2H-MoTe2 (space group P63/mmc) with Sb replacing 1% of the Te atoms (2.6×10²⁰ cm⁻³), ordered uncharged dopants in a bulk layered crystal, r2SCAN+rVV10-optimized lattice of the undoped material, spin-orbit effects ignored by r2SCAN on r2SCAN+rVV10 geometries (remark: not checked against measurements; the sampled k-points may miss some valleys) → depth of the Fermi level below the VBM 0.070 eV, Fermi level position below the conduction band minimum 0.924 eV
InSb (F-43m) with Ge on 1.56% of the Sb sites (2.3×10²⁰ cm⁻³), periodic array of neutral dopants, at the undoped r2SCAN+rVV10 lattice, no spin-orbit coupling by DFT (r2SCAN) (remark: not checked against measurements) → E_VBM − EF of the pure host at equal hole concentration with a homogeneous compensating background charge 0.127 eV
Fd-3m diamond doped to a level of 5.5×10²¹/cm³ by replacing 3.12% of its C with Al, periodically repeated neutral dopants, lattice constants fixed at the undoped r2SCAN values, no SOC by TASK on r2SCAN geometries (remark: not checked against measurements) → E_VBM − EF of the pure host at equal hole concentration with a homogeneous compensating background charge 0.918 eV
Ge (Fd-3m) doped with 0.781 at.% substitutional Mg (3.4×10²⁰ cm⁻³), periodic neutral impurities, r2SCAN lattice of the undoped host, spin-orbit coupling neglected, conduction band minimum taken at the L point by TASK on r2SCAN geometries (remark: not checked against measurements) → Fermi level penetration into the valence band (rigid bands of the pure host, same hole density) 0.361 eV, DOS at the Fermi level in the rigid-band approximation (undoped host, same hole density) 3.1e+21 per eV per cm³
Be-doped Si3Ge (P-4m2, 2.08% of Si sites substituted, 7.5×10²⁰ cm⁻³), chemically ordered alloy, supercell of neutral dopants, mm2 dopant site with 2 Si and 2 Ge nearest neighbors, lattice constants from undoped r2SCAN, SOC not included by TASK on r2SCAN geometries (remark: not checked against measurements; another form is close in energy, and other methods may prefer it) → Fermi level penetration into the valence band (rigid bands of the pure host, same hole density) 0.479 eV, DOS at the Fermi level in the rigid-band approximation (undoped host, same hole density) 5.3e+21 per eV per cm³
AlP (F-43m) with C on 3.12% of the P sites (7.6×10²⁰ cm⁻³), periodic array of neutral dopants, at the undoped r2SCAN lattice, no spin-orbit coupling by LAK on r2SCAN geometries (remark: not checked against measurements) → depth of the Fermi level below the VBM 0.120 eV, Fermi level position below the conduction band minimum 2.506 eV
C-substituted InSb (F-43m, 6.25% C occupancy on the Sb site, 9.0×10²⁰ cm⁻³), neutral dopant repeated periodically, cell clamped at the dopant-free r2SCAN+rVV10 lattice, SO coupling ignored by TASK on r2SCAN geometries (remark: not checked against measurements) → E_VBM − EF of the pure host at equal hole concentration with a homogeneous compensating background charge 0.322 eV
2H-MoTe2 (space group P63/mmc) with Nb replacing 4.17% of the Mo atoms (5.4×10²⁰ cm⁻³), ordered uncharged dopants in a bulk layered crystal, r2SCAN+rVV10-optimized lattice of the undoped material, spin-orbit effects ignored by r2SCAN on r2SCAN+rVV10 geometries (remark: not checked against measurements; the sampled k-points may miss some valleys) → depth of the Fermi level below the VBM 0.122 eV, Fermi level position below the conduction band minimum 0.978 eV
Zn-doped GaAlAs2 (P-4m2, 3.12% of Al sites substituted, 3.4×10²⁰ cm⁻³), ordered alloy phase, periodic dopants in the neutral charge state, undoped r2SCAN lattice vectors, spin-orbit effects omitted by LAK on r2SCAN geometries (remark: not checked against measurements) → Fermi level penetration into the valence band (rigid bands of the pure host, same hole density) 0.120 eV, DOS at the Fermi level in the rigid-band approximation (undoped host, same hole density) 4.6e+21 per eV per cm³
2H-MoTe2 (space group P63/mmc) with As replacing 1.56% of the Te atoms (4.1×10²⁰ cm⁻³), ordered uncharged dopants in a bulk layered crystal, r2SCAN+rVV10-optimized lattice of the undoped material, spin-orbit effects ignored by TASK on r2SCAN+rVV10 geometries (remark: not checked against measurements) → Fermi level penetration into the valence band (rigid bands of the pure host, same hole density) 0.113 eV, DOS at the Fermi level in the rigid-band approximation (undoped host, same hole density) 6.8e+21 per eV per cm³
Be-doped InAlP2 (P-4m2, 3.12% of Al sites substituted, 3.4×10²⁰ cm⁻³), ordered alloy phase, periodic dopants in the neutral charge state, undoped r2SCAN lattice vectors, spin-orbit effects omitted by TASK on r2SCAN geometries (remark: not checked against measurements) → E_VBM − EF of the pure host at equal hole concentration with a homogeneous compensating background charge 0.155 eV
Mg-substituted InSb (F-43m, 6.25% Mg occupancy on the In site, 9.0×10²⁰ cm⁻³), neutral dopant repeated periodically, cell clamped at the dopant-free r2SCAN+rVV10 lattice, SO coupling ignored by DFT (r2SCAN) (remark: not checked against measurements) → depth of the Fermi level below the VBM 0.288 eV, Fermi level position below the conduction band minimum 0.541 eV
As-substituted CdTe (F-43m, 3.12% As occupancy on the Te site, 4.5×10²⁰ cm⁻³), neutral dopant repeated periodically, cell clamped at the dopant-free r2SCAN+rVV10 lattice, SO coupling ignored by TASK on r2SCAN geometries (remark: not checked against measurements) → depth of the Fermi level below the VBM 0.113 eV, Fermi level position below the conduction band minimum 2.028 eV
F-43m BAs with [C_As] = 1.1×10²¹ cm⁻³ (3.12% of As sites), periodically repeated neutral dopants, lattice constants fixed at the undoped r2SCAN values, no SOC by LAK on r2SCAN geometries (remark: not checked against measurements) → depth of the Fermi level below the VBM 0.372 eV, Fermi level position below the conduction band minimum 2.080 eV
Si-substituted BP (F-43m, 1.56% Si occupancy on the P site, 6.7×10²⁰ cm⁻³), periodically repeated neutral dopants, lattice constants fixed at the undoped r2SCAN values, no SOC by LAK on r2SCAN geometries (remark: not checked against measurements) → Fermi level penetration into the valence band (rigid bands of the pure host, same hole density) 0.231 eV, DOS at the Fermi level in the rigid-band approximation (undoped host, same hole density) 4.5e+21 per eV per cm³
2H-MoS2 (space group P63/mmc) with Nb replacing 3.12% of the Mo atoms (5.8×10²⁰ cm⁻³), ordered uncharged dopants in a bulk layered crystal, r2SCAN+rVV10-optimized lattice of the undoped material, spin-orbit effects ignored by LAK on r2SCAN+rVV10 geometries (remark: not checked against measurements) → depth of the Fermi level below the VBM 0.298 eV, Fermi level position below the conduction band minimum 1.341 eV
GaP (F-43m) with C on 6.25% of the P sites (1.5×10²¹ cm⁻³), periodic array of neutral dopants, at the undoped r2SCAN lattice, no spin-orbit coupling by TASK on r2SCAN geometries (remark: not checked against measurements) → depth of the Fermi level below the VBM 0.339 eV, Fermi level position below the conduction band minimum 2.716 eV
2H-MoSe2 (P63/mmc) with Sb on 2.08% of the Se sites (6.7×10²⁰ cm⁻³), bulk layered crystal, periodic array of neutral dopants, at the undoped r2SCAN+rVV10 lattice, no spin-orbit coupling by LAK on r2SCAN+rVV10 geometries (remark: not checked against measurements; the sampled k-points may miss some valleys) → E_VBM − EF of the pure host at equal hole concentration with a homogeneous compensating background charge 0.293 eV
thallium-doped Si3Ge (P-4m2) with [Tl_Si] = 1.5×10²¹ cm⁻³ (4.17% of that sublattice), chemically ordered alloy, supercell of neutral dopants, mm2 dopant site with 2 Si and 2 Ge nearest neighbors, lattice constants from undoped r2SCAN, SOC not included by LAK on r2SCAN geometries (remark: not checked against measurements; another form is close in energy, and other methods may prefer it) → E_VBM − EF of the pure host at equal hole concentration with a homogeneous compensating background charge 0.420 eV
F-43m AlAs with [Si_As] = 1.4×10²¹ cm⁻³ (6.25% of As sites), periodically repeated neutral dopants, lattice constants fixed at the undoped r2SCAN values, no SOC by TASK on r2SCAN geometries (remark: not checked against measurements) → E_VBM − EF of the pure host at equal hole concentration with a homogeneous compensating background charge 0.231 eV
BP (F-43m) with C on 3.12% of the P sites (1.3×10²¹ cm⁻³), periodic array of neutral dopants, at the undoped r2SCAN lattice, no spin-orbit coupling by HSE06 on r2SCAN geometries (remark: not checked against measurements) → E_VBM − EF of the pure host at equal hole concentration with a homogeneous compensating background charge 0.365 eV
F-43m AlSb with [Cd_Al] = 1.1×10²¹ cm⁻³ (6.25% of Al sites), neutral dopant repeated periodically, cell clamped at the dopant-free r2SCAN+rVV10 lattice, SO coupling ignored by TASK on r2SCAN geometries (remark: not checked against measurements) → Fermi level penetration into the valence band (rigid bands of the pure host, same hole density) 0.283 eV, DOS at the Fermi level in the rigid-band approximation (undoped host, same hole density) 5.9e+21 per eV per cm³
Zn-substituted GaSb (F-43m, 1.56% Zn occupancy on the Ga site, 2.7×10²⁰ cm⁻³), neutral dopant repeated periodically, cell clamped at the dopant-free r2SCAN+rVV10 lattice, SO coupling ignored by DFT (r2SCAN) (remark: not checked against measurements) → Fermi level penetration into the valence band (rigid bands of the pure host, same hole density) 0.163 eV, DOS at the Fermi level in the rigid-band approximation (undoped host, same hole density) 2.6e+21 per eV per cm³
CdTe (F-43m) with Sb on 6.25% of the Te sites (9.0×10²⁰ cm⁻³), periodic array of neutral dopants, at the undoped r2SCAN+rVV10 lattice, no spin-orbit coupling by TASK on r2SCAN geometries (remark: not checked against measurements) → Fermi level penetration into the valence band (rigid bands of the pure host, same hole density) 0.199 eV, DOS at the Fermi level in the rigid-band approximation (undoped host, same hole density) 7.1e+21 per eV per cm³
2H-MoS2 (space group P63/mmc) with N replacing 2.08% of the S atoms (7.7×10²⁰ cm⁻³), ordered uncharged dopants in a bulk layered crystal, r2SCAN+rVV10-optimized lattice of the undoped material, spin-orbit effects ignored by LAK on r2SCAN+rVV10 geometries (remark: not checked against measurements) → Fermi level penetration into the valence band (rigid bands of the pure host, same hole density) 0.386 eV, DOS at the Fermi level in the rigid-band approximation (undoped host, same hole density) 3.3e+21 per eV per cm³
2H-WSe2 (space group P63/mmc) with P replacing 2.08% of the Se atoms (6.7×10²⁰ cm⁻³), ordered uncharged dopants in a bulk layered crystal, r2SCAN+rVV10-optimized lattice of the undoped material, spin-orbit effects ignored by LAK on r2SCAN+rVV10 geometries (remark: not checked against measurements; the sampled k-points may miss some valleys) → depth of the Fermi level below the VBM 0.296 eV, Fermi level position below the conduction band minimum 1.409 eV
Ge (Fd-3m) doped with 1.56 at.% substitutional Cd (6.8×10²⁰ cm⁻³), periodic neutral impurities, r2SCAN lattice of the undoped host, spin-orbit coupling neglected, conduction band minimum taken at the L point by LAK on r2SCAN geometries (remark: not checked against measurements) → E_VBM − EF of the pure host at equal hole concentration with a homogeneous compensating background charge 0.483 eV
Be-doped Si (Fd-3m, 3.12 at.% substitutional Be, 1.5×10²¹ cm⁻³), periodically repeated neutral dopants, lattice constants fixed at the undoped r2SCAN values, no SOC by LAK on r2SCAN geometries (remark: not checked against measurements) → E_VBM − EF of the pure host at equal hole concentration with a homogeneous compensating background charge 0.589 eV